Calculated properties

DFT (r2SCAN) run on ScCu2 [I4/mmm] finished: near-Fermi-level density of states (DOS, window half-width ≈ 0.2 eV) = 0.346 states/eV per atom, Fermi velocity averaged over the Fermi surface = 5.420 10⁵ m/s
DFT (PBE) run on rhombohedral B2NbTa [R-3m, No. 166] finished: near-Fermi-level density of states (DOS, window half-width ≈ 0.2 eV) = 0.200 states/eV per atom, Fermi velocity averaged over the Fermi surface = 5.899 10⁵ m/s, ħω_p (directional average) = 4.197 eV, bare in-plane plasma frequency ωp,ab = 4.197 eV, c-axis unscreened plasma energy = 4.196 eV, (ρλ)_avg over directions = 19.76 10⁻¹⁶ Ω m²
DFT (PBE) run on Zr2SiAs [Pmn21] finished: near-Fermi-level density of states (DOS, window half-width ≈ 0.2 eV) = 0.442 states/eV per atom
DFT-LDA run on hexagonal ReSe4W [P-6m2, No. 187] finished: near-Fermi-level density of states (DOS, window half-width ≈ 0.2 eV) = 0.614 states/eV per atom
DFT (PBEsol) run on orthorhombic Si4TaTi [Amm2, No. 38], -0.5% uniaxial strain along [010] finished: near-Fermi-level density of states (DOS, window half-width ≈ 0.2 eV) = 0.433 states/eV per atom, total energy per atom referenced to zero strain = 0.228 meV per atom, stress along the uniaxial loading direction (positive for tension) = -1.025 GPa
DFT (PBEsol) run on tetragonal LaSb2SmTe2 [P4mm, No. 99], +1.5% biaxial strain in the (100) plane finished: near-Fermi-level density of states (DOS, window half-width ≈ 0.2 eV) = 1.508 states/eV per atom, spin polarization around the Fermi energy = 83.43 %, largest single-site spin moment (m_max) = 5.324 Bohr magnetons, total energy per atom referenced to zero strain = 3.581 meV per atom, mean in-plane normal stress in the tension-positive convention = 1.300 GPa
MS2 run on orthorhombic GaPd2Sb [Pmn21, No. 31] finished: near-Fermi-level density of states (DOS, window half-width ≈ 0.2 eV) = 0.269 states/eV per atom
PBE+D3 run on Sn2GeSb [Cm] finished: near-Fermi-level density of states (DOS, window half-width ≈ 0.2 eV) = 0.478 states/eV per atom, Fermi velocity averaged over the Fermi surface = 8.953 10⁵ m/s, polycrystalline shear modulus in the Voigt-Reuss-Hill approximation = 20.59 GPa, Hill-averaged Young's modulus = 54.63 GPa, Hill-averaged Poisson ratio = 0.327, polycrystalline P-wave velocity = 3.432 km s⁻¹